DFT-LDA predicts that ZnO [F-43m] has a theoretical band gap of 0.64 eV. Experimentally, it has a band gap of 3.27 eV (zinc blende). DFT-LDA gives CdZnW2O8 [P2] (+2.4% strain applied along the [100] axis) a theoretical smallest direct gap of 2.924 eV. DFT-LDA predicts that Mo3ReS8 [Pmm2] (ε_biax = -2% in the (010) plane) has a density of states within about 0.4 eV of the Fermi level of 0.235 states/eV per atom. GGA-PBE predicts that K2NaNb3S9 [P3m1] has a volume of 24.0 Å³/atom. rev-vdW-DF2 predicts that ordered Sn0.875Ge0.125O [Cm] has a volume of 17.6 Å³/atom. LDA (VWN) predicts that CdI2-type HfSe2 has a hole mass (harmonic mean over directions) of 0.229 m_e. GGA-PBE gives 3C-SiC [F-43m] (sheared by +3% between the [001] and [110] axes) an energy relative to the unstrained cell of 7.092 meV/atom and a shear stress of 7.213 GPa. MACE-MPA-0 (machine-learned potential) gives NiMn [P4/mmm] (keeping the PtMn lattice) (remark: doubtful: it relaxed to a cell whose proportions differ from the given one's by over 8%) a highest zone-centre vibration of the computed cell of 206.6 cm⁻¹. PET-MAD-S 1.6 (machine-learned potential) gives VN [P63mc] a shear modulus (Hill average) of 39.23 GPa, a Young's modulus (Hill average) of 111.3 GPa, an elastic constant C11 of 242.2 GPa, an elastic constant C12 of 189.7 GPa, an elastic constant C13 of 213.4 GPa and an elastic constant C33 of 415.9 GPa. When VN (Fm-3m) is measured, the shear modulus is 159 GPa (isotropic average). When VN (cubic, Fm-3m) is measured, the Young's modulus is 380 GPa (298 K). PET-OMat-S (machine-learned potential) predicts that FePt3B4 [Pm] has an energy of formation of 0.00 eV/atom. HSE03 gives TaVO5 [C2/m] a theoretical smallest direct gap of 2.642 eV. GGA-PBEsol gives Ba2HfZrO6 [P4/mmm] (at 4.5 gigapascals) a mean electron mass of 0.47 m_e. HSE gives CdZn3S2Se2 [R3m] (ε_biax = +1.2% in the (11-20) plane) a theoretical band gap of 2.24 eV. MACE-MPA-0 (machine-learned potential) predicts that ordered In0.4Ga0.6As [I-4m2] (+1.5% strain applied along the [110] axis) has a volume of 26.2 Å³/atom. rev-vdW-DF2 gives MgAl2H8 [P-3m1] a volume of 12.5 Å³/atom. optB86b-vdW predicts that Ti4PtNi3Si4 [Pm] has a density of states within about 0.4 eV of the Fermi level of 0.526 states/eV per atom.